* clean surface of InGaZnO$_4$ in the amorphous phase, surface Zn atom (bonded to 3 O, and to O of the adsorbate; 1.3 Å below the adsorbate-free surface's top heavy atom) beside reacted H2O2 (split into HO2 (on Zn) and H (on O)), surface coverage 0.86 nm⁻²: r2SCAN on r2SCAN+rVV10 geometries (remark: one small patch, and a learned potential made the glass; other products may be lower) ground-state q$_{Bader}$(Zn) 1.30 e, Bader charge of Zn with the core hole (hole charge included) 1.90 e